Within r2SCAN, an In atom (with a share of the trapped electrons; neighbours O at 2.08, 2.17, 2.27 and 2.54 Å; nearest metal Ga at 2.61 Å; 1.46 Å from the defect) at an O vacancy (charge 0; the missing O was bonded to 2 In and 1 Ga; nearest metals In at 1.5 Å, Ga at 1.9 Å, Zn at 3.0 Å, In at 3.1 Å and Ga at 3.4 Å) in low-density a-InGaZnO4 (ρ = 4.75 g/cm³) (remark: a learned potential made the glass; includes a lasting rearrangement of the glass) is found to have a defect-induced increase in the s-electron population of the atom's sphere of 0.15.